Computed values

With HSE06, we obtain for RhCu4Zn5 (P4/mmm, No. 123) a N(E) within ~0.2 eV of EF of 0.223 states/eV per atom.
With r2SCAN, we obtain for Sc2ZrIn (100) (I4/mmm, No. 139) (13.1 Å film) a N(E) within ~0.2 eV of EF of 1.535 states/eV per atom.
Calculations on the (11-20) surface of Sc2CuGa3 (P3m1) (8.4 Å film) with r2SCAN yield a N(E) within ~0.2 eV of EF of 0.609 states/eV per atom.
With HSE06, we obtain for the (010) surface of Mn2Pt6Ni (Fmmm) (11.3 Å film) (remark: not the ground state) a N(E) within ~0.2 eV of EF of 0.341 states/eV per atom, a spin polarisation in the vicinity of the Fermi level of -1.39 % and a largest local magnetic moment (spin contribution) of 4.140 μ_B.
Calculations on Ba2SrAu6 (P6/mmm, No. 191) with PBEsol yield a N(E) within ~0.2 eV of EF of 0.330 states/eV per atom, a Voigt–Reuss–Hill shear modulus of 18.44 GPa, a VRH Young's modulus of 49.79 GPa, a c11 of 108.5 GPa, a c12 of 80.73 GPa and a c13 of 34.86 GPa.
With r2SCAN, we obtain for a (110) film of Ti6C5 (about 9 Å thick) a N(E) within ~0.2 eV of EF of 0.415 states/eV per atom.
With HSE12s, we obtain for MgHf3N (110) (Cmcm, No. 63) (12.5 Å film) a N(E) within ~0.2 eV of EF of 0.618 states/eV per atom.
Calculations on YPdGa (001) (Pnma, No. 62) (7.5 Å film) with PBEsol yield a N(E) within ~0.2 eV of EF of 0.715 states/eV per atom.